PBEsol predicts that Si: silicon with 2 Cu and 1 H added, and 1 Si removed, in charge state +1, structure e26fcb has an E_rel (start = 0) of -0.23 eV.